Calculated properties

[rev-vdW-DF2] one Nb-for-Al substitution 2.9 Å deep in NiAl(100) with Al termination: height h of Nb above the top atoms of the bare surface = -2.80 Å, Nb displacement from the ideal lattice site = 0.06 Å, d_min(Nb–Ni) = 2.54 Å, d_min(Nb–Al) = 2.90 Å, QTAIM charge of Nb = 0.94 e, maximum host-atom displacement Δr_max = 0.14 Å